DFT results

Crystal	Symmetry	Theory	Remark	Result
rhombohedral In2N	R-3m	HSE06	without LO-TO splitting	ω_max(Γ) 311 1/cm
Ga2Ge2TeS	P2/m	rVV10	-	mean separation ⟨d⟩ between tellurium and its 3 closest neighbors 2.713 Å; mean separation ⟨d⟩ between sulfur and its 3 closest neighbors 2.440 Å